Computed values

GaAs (F-43m), primary As recoil, E_PKA = 14.3 eV, one run, T = 0 K, 144 atoms, CN = 4 (Ga), initial velocity along [1 0.08 0.09], 55° off the PKA→bonded neighbor vector, impact parameter b = 1.5 Å to Ga 4.5 Å ahead / r2SCAN molecular dynamics / distance of the struck atom from its site (at 60.51 fs): 2.73 Å / distance of the struck atom from its site (at 91.61 fs): 3.29 Å / distance of the struck atom from its site (at 136.28 fs): 3.59 Å / distance of the struck atom from its site (at 203.78 fs): 3.85 Å / distance of the struck atom from its site (at 301.28 fs): 4.19 Å / distance of the struck atom from its site (at 451.28 fs): 4.62 Å
Mg3Pt2Al (Fd-3m), structure optimized with r2SCAN / PBEsol + Boltzmann transport with a constant mean free path (remark: not checked against measurements) / transverse orbital magnetoresistance Δρ/ρ (averaged over three axes, with field times mean free path at 100 T nm): 5.0 % / transverse orbital magnetoresistance Δρ/ρ (averaged over three axes, with field times mean free path at 1000 T nm): 83 % / longitudinal orbital magnetoresistance Δρ/ρ (averaged over three axes, with field times mean free path at 100 T nm): 2.1 % / longitudinal orbital magnetoresistance Δρ/ρ (averaged over three axes, with field times mean free path at 1000 T nm): 22 %
corundum (Al2O3), gallium substituting for aluminum, charge +1, spin 1/2, about C1 symmetry, nucleus: O with 4 Al at 1.89 to 2.08 Å, 2.4 Å from the atom with the most spin / DD-PBE0 on HSE06 geometries / isotropic ¹⁷O hyperfine coupling a: -38.8 MHz / axial ¹⁷O hyperfine coupling b (A∥ = a + 2b): -46.8 MHz / quadrupole coupling eQVzz/h of ¹⁷O: -3.25 MHz / net spin on the atom (in its Voronoi cell): 0.275 electrons
a-SiCN:H with 21 at.% H (modeled as Si46N32C26H28), one H2O molecule, most stable location in one simulation box, center-to-nearest-atom distance in undisturbed glass: 2.02 Å, shortest H···H contact: 1.67 Å / PBE0-D3(BJ) on r2SCAN+rVV10 geometries (remark: not checked against measurements; the glass is a bond-switching model; bonds of the glass change; for the intact gas, which may also react with the glass) / solution energy (from the free gas, negative if bound): -1.22 eV
a-InGaZnO4 at a low density of 4.75 g/cm³, O atom (bonded to 1 In and 3 Zn; 3.09 Å from the defect) at an O vacancy (charge 0; the missing O was bonded to 1 Ga and 2 Zn; nearest metals Ga at 1.5 Å, Zn at 1.7 Å, Zn at 2.8 Å, In at 3.1 Å and Ga at 3.6 Å) / LAK on r2SCAN geometries (remark: such values missed their lab check; a learned potential made the glass) / quadrupole coupling C_Q of ¹⁷O: -1.99 MHz
Al substituting for Co at the Σ5 (310)[001] symmetric tilt grain boundary in fluorite CoSi2, one solute atom per 0.89 nm² / PBEsol (remark: not checked against measurements; the fracture surfaces are metastable) / Rice-Wang change in the work of separation per solute atom (negative if embrittling) (solute at its most stable site on either fracture surface): -0.70 eV
Ag diffusion along the Σ9 (221)[1-10] STGB in fcc Cu / r2SCAN (remark: this method missed its lab check) / activation energy including any defect formation (along [11-4]): 1.17 eV
Te-doped antipolar orthorhombic Pbca HfO2 with 6.25% of the cation sites occupied by Te, σ = 0, single SQS configuration, Hf30Te2O64 / PBEsol (remark: not checked against measurements) / energy relative to the polar Pca21 phase: -8.0 meV per formula unit
aqueous cleavage of the Si-As bond of Si(OH)3-AsH2 (a cluster model of arsenic-doped silicon) by OH⁻, microsolvated by 3 extra waters, 1 mol/L etchant, associative route / LC-ωPBE-D3(BJ)/SMD//B3LYP-D4 (remark: this method missed its lab check; in ωB97M-V/SMD it lies below a neighboring minimum, so is no barrier from that side) / Gibbs energy of the second transition state relative to the separated reactants (Si-As breaks, 25 °C): 8.1 kJ/mol
Ruddlesden-Popper Ba2ZrO4, (001) film at -2% biaxial strain, space group I4/mmm, the ideal Ruddlesden-Popper cell's axes a ≤ b / PBEsol on r2SCAN+rVV10 geometries (remark: this method missed its lab check) / optical permittivity along a: 4.56 / optical permittivity along b: 4.56 / optical permittivity along c: 4.61
gaseous SiBrCl3, 10 Pa in 100 Pa N2 / unimolecular rate theory on ωB97M(2)//PBE0-D3(BJ) (remark: the same calculation in ωB97M-V missed its lab check on main-group rates) / log10 of an upper bound on the total one-step unimolecular decomposition rate in s⁻¹ (100 °C): -37.1 / log10 of an upper bound on the total one-step unimolecular decomposition rate in s⁻¹ (200 °C): -25.9 / log10 of an upper bound on the total one-step unimolecular decomposition rate in s⁻¹ (300 °C): -18.8 / log10 of an upper bound on the total one-step unimolecular decomposition rate in s⁻¹ (400 °C): -14.0
reaction CH* → C* + H* on Si-terminated TiSi(210) (axes b < c < a) / harmonic transition-state theory on RPBE//rev-vdW-DF2 (remark: the surface itself rearranges) / log10 of the backward rate constant in s⁻¹ (300 °C, per site at unit coverages): 8.4
the 180° domain wall on (10-10) in wurtzite Al0.926Ca0.037Si0.037N, the zigzag inversion boundary IDB*, one random arrangement of 216 sites / r2SCAN+rVV10 / mean bond length of Al (inside a domain): 1.894 Å / mean bond length of Ca (inside a domain): 2.208 Å / mean bond length of Si (inside a domain): 1.780 Å / mean bond length of Al (at the wall): 1.889 Å / mean bond length of Ca (at the wall): 2.221 Å / mean bond length of Si (at the wall): 1.774 Å
F–Si(111) (one Si–F bond per top-layer atom), Hf atom (in Cl3Hf; bonded to 3 Cl, and to 2 F of the surface) of reacted HfCl4 (split into Cl3FHf (with F from the slab, on F) and Cl (on Si)), coverage 0.87 × 10¹⁴ cm⁻² / r2SCAN on r2SCAN+rVV10 geometries (remark: an idealized termination; other products may be lower) / Bader charge of Hf (ground state): 2.44 e / Bader charge of Hf (with the core hole, counting its charge): 2.49 e / adsorbate's gain of Bader electrons with the core hole (which overstates the charge transfer): 0.23
gaseous TeH(OEt), name: ethoxohydridotellurium / ωB97M-V without VV10//ωB97X-D3(BJ) (remark: not checked against measurements) / mean static electronic polarizability: 10.8 Å³
CrGa4 (Im-3m), structure optimized with r2SCAN / HSE06 (remark: its Fermi surface is small, so slight doping could change this greatly) / mean Fermi velocity: 4.84 ×10⁵ m/s
B4 ZnO, lithium–vacancy defect pair (Li_Zn–V_O), charge +1, atom: Li with 3 O at 1.87 to 1.88 Å, part of the defect / r2SCAN / Bader charge of Li (ground state): 0.85 e
Ge(100)-(2×1), with one H on each dimer atom, reaction GeCl4 → GeCl3* + Cl*, 1.28 nm² cell, gas at 10 Pa / transition-state theory on rev-vdW-DF2//r2SCAN+rVV10 (remark: this method missed its lab check on sticking probabilities; from a constrained structure, not a true saddle; with estimated vibrations) / Arrhenius activation energy of the reaction from the adsorbed state (250 °C): 0.79 eV / log10 of the rate constant of the reaction from the adsorbed state in s⁻¹ (250 °C): 4.8 / log10 of the reverse rate constant in s⁻¹ (250 °C): 0.8 / log10 of the forward rate per site in s⁻¹, ignoring the reverse reaction (250 °C): -4.8
O-exchanged, initially bare TiN(100) (5.6 N nm⁻² replaced), removal of one surface atom as Ti(g), 0.71 nm² surface cell / r2SCAN+rVV10 (remark: not checked against measurements; an upper bound) / removal energy (at the easiest site found, with any ligands taken from the surface): 6.86 eV
Mg3FeAl9Si5 (P-62m), r2SCAN structure / HSE06 + Boltzmann transport with a constant mean free path (remark: the same calculation in r2SCAN missed its lab check) / ordinary weak-field Hall coefficient at 295 K (negative if electron-like) (field along a): 0.234 ×10⁻¹⁰ m³/C / ordinary weak-field Hall coefficient at 295 K (negative if electron-like) (field along c): -8.65 ×10⁻¹⁰ m³/C / ordinary weak-field Hall coefficient at 295 K (negative if electron-like) (averaged over directions): -2.73 ×10⁻¹⁰ m³/C
dissociation step O2(a) → 2 O(a) over Ru(10-15) with an adlayer of 5.9 C2H5 per nm², surface cell area 1.35 nm² / harmonic transition-state theory on RPBE//rev-vdW-DF2 (remark: it may split as it lands; the layer has a lower arrangement that the search missed; the layer rearranges into a higher form than its reference, and a lower one may exist; the search may have missed a lower arrangement of the layer) / log10 of the forward rate constant in s⁻¹ (200 °C): 10.6 / log10 of the forward rate constant in s⁻¹ (300 °C): 11.1 / log10 of the forward rate constant in s⁻¹ (400 °C): 11.4
amorphous HfO2 with 6.7 OH per nm², reaction O-H* + HfCp(NMe2)3 → O-Hf(C5H5)(NMe2)2* + HNMe2 (HfCp(NMe2)3 = (cyclopentadienyl)tris(dimethylamido)hafnium) at a full inhibitor layer of iodoethane (bound by EtI → C2H5* + I*; 1.7 per nm²), less one molecule per cell,, 1.19 nm² cell, gas at 10 Pa / transition-state theory on ωB97M-V//r2SCAN+rVV10 (remark: not checked against measurements; one patch of a glass that a learned potential made; with estimated vibrations) / log10 of the net rate per site in s⁻¹, ignoring competing reactions (150 °C): 4.1 / log10 of the net rate per site in s⁻¹, ignoring competing reactions (250 °C): 4.0 / log10 of the net rate per site in s⁻¹, ignoring competing reactions (350 °C): 3.4
ferroelectric orthorhombic (Pca2_1) HfO2 with 6.25% uncompensated oxygen vacancies (per O site), homogeneous switching, Pca2_1 → Pbcm → Pca2_1 with O crossing the cation planes, stress-free Hf32O60 cell / r2SCAN (remark: the same calculation in r2SCAN+rVV10 missed its lab check; real films switch at far lower fields) / intrinsic coercive field from the path's steepest slope (forward): 15.0 MV/cm / intrinsic coercive field from the path's steepest slope (backward): 15.0 MV/cm
loss of Cl⁻ from gaseous TaHCl3⁻ to give TaHCl2 / ωB97M-V//ωB97X-D3(BJ) (remark: not checked against measurements) / dissociation energy at 0 K: 2.73 eV
Zn/Hf co-substituted wurtzite GaN with cation-site fractions of 12.5% Zn and 12.5% Hf, σ = 0, single SQS configuration, Ga36Zn6Hf6N48 / r2SCAN+rVV10 / density: 6.794 g/cm³ / effective polar phonon frequency (perpendicular to c): 527 cm-1 / effective polar phonon frequency (along c): 456 cm-1
clean Pd(111), etch step ClF3(g) → ClF2 (on 3 Pd) + F (on 3 Pd) (ClF3 breaking its Cl-F bond), 1.05 nm² surface cell / r2SCAN+rVV10 (remark: not checked against measurements; r2SCAN+rVV10's magnetism here may be an artefact) / reaction energy (from the separated reactants to the product): -4.23 eV
a regular C-C bond near the interface of SiO2 on the polar faces of 4H-SiC (model 4), 1.1 Å into the 4H-SiC from interface 1, the Si face, (0001), of 4H-SiC against SiO2 / TASK (remark: one site in one model; shallow levels aren't counted) / stable charge across the gap of 4H-SiC: 0.00 e
H atom transfer from adsorbed CNH2 to the Si-terminated (112) surface of tetragonal MoSi2, leaving CNH* / harmonic transition-state theory on RPBE//rev-vdW-DF2 / log10 of the forward rate constant in s⁻¹ (200 °C): 1.9 / log10 of the forward rate constant in s⁻¹ (300 °C): 3.8 / log10 of the forward rate constant in s⁻¹ (400 °C): 5.2 / log10 of the backward rate constant in s⁻¹ (300 °C, per site at unit coverages): 3.8
reaction Al(N(CH3)2)2(CH3)* → Al(N(CH3)2)(CH3)* + N(CH3)2* on Al-terminated Al3Ti(110) / RPBE//rev-vdW-DF2 / activation barrier from the adsorbed reactant: 0.79 eV / energy of the transition state relative to the gas-phase reactant: -0.31 eV
c-In2O3, phosphorus substituting for oxygen, defect charge +5, off-center P resembling an interstitial next to a vacancy, scattering by free carriers excluded, 1e20 defects per cm³ / r2SCAN + T-matrix and Boltzmann transport (remark: this method missed its lab check on dopants that give free carriers; the defect's scattering is probably a little low; rough, as an atom is too loosely held to be harmonic) / mean phonon-defect scattering rate from the force-constant change alone (0.5 THz): 7.9 ns⁻¹ / mean phonon-defect scattering rate from the force-constant change alone (1 THz): 170 ns⁻¹ / mean phonon-defect scattering rate from the force-constant change alone (1.5 THz): 200 ns⁻¹ / mean phonon-defect scattering rate from the force-constant change alone (2 THz): 140 ns⁻¹ / mean phonon-defect scattering rate from the force-constant change alone (3 THz): 200 ns⁻¹ / mean phonon-defect scattering rate from the force-constant change alone (4 THz): 170 ns⁻¹
gas-phase reaction Mo(CO)6 → Mo(CO)5 + CO / a collision-limit estimate on PBE0-D3(BJ) with Lindemann falloff (remark: not checked against measurements) / log10 of an upper bound on the rate constant in s⁻¹ (300 °C, in 100 Pa of N2): 3.2
the gas-phase ion-pair formation e⁻ + ZnMe(OPh) → ZnMe⁺ + OPh⁻ + e⁻ / ωB97M-V//ωB97X-D3(BJ) (remark: not checked against measurements) / thermochemical threshold energy at 0 K: 8.22 eV